First-principles data

| Compound | Functional | Remark | Doping limit in cm⁻³ (log10) |
|---|---|---|---|
| GaSb with 46% GaAs, doped with 10^19.62 cm⁻³ Be, grown at 700 °C with anion share 0.7 | Our DFT code (r²SCAN) | in holes, at the solubility limit | 20.51 |
| carbon-doped GaAs grown at 725 °C and anion share 0 with a dopant concentration of 10^19.25 cm⁻³ | VASP (PBEsol with hybrid band edges) | in holes, at the solubility limit | 16.09 |
| 10^15 cm⁻³ Ag-doped SnS from growth at 700 °C and anion share 1 | VASP (PBEsol with hybrid band edges) | in holes, at the solubility limit | 20.00 |
| beryllium-doped GaAs (10^20.3 cm⁻³) codoped with tellurium (10^18.2 cm⁻³) and grown at T = 600 °C with anion share 0.55 | VASP (PBEsol) | in holes, at the solubility limit | 20.54 |
| Si, doped with 10^20.4 cm⁻³ B, grown at 400 °C | VASP (PBEsol with hybrid band edges) | in holes, at the solubility limit | 17.23 |
| SnS, doped with 10^19.7 cm⁻³ Na, grown at 300 °C with anion share 1 | VASP (PBEsol with hybrid band edges) | in holes, at the solubility limit | 19.70 |
| 10^18 cm⁻³ As-doped MoSe2 from growth at 1100 °C and anion share 0.1 | VASP (PBEsol with hybrid band edges) | in holes, at the solubility limit | 17.88 |
| 10^19.8 cm⁻³ Nb-doped MoS2 from growth at 1100 °C and anion share 0.95 | Our DFT code (r²SCAN) | in holes, at the solubility limit | 20.81 |
| 10^19.1 cm⁻³ Na-doped SnSe from growth at 700 °C and anion share 1 | Our DFT code (r²SCAN) | in holes, at the solubility limit | 20.68 |
| zinc-doped GaAs with a dopant concentration of 10^20.44 cm⁻³, annealed at 550 °C after growth at 1000 °C, an anion share of 0.8 and a hydrogen partial pressure of 10^−1 bar | Our DFT code (r²SCAN) | in holes, at the solubility limit | 20.73 |
| germanium alloyed with 50% silicon and grown at 750 °C with 10^17.9 gallium atoms per cubic centimeter | VASP (PBEsol) | in holes, at the solubility limit | 20.52 |
| germanium alloyed with 35% silicon and grown at 900 °C with 10^19.5 aluminum atoms per cubic centimeter | VASP (PBEsol) | in holes, at the solubility limit | 20.54 |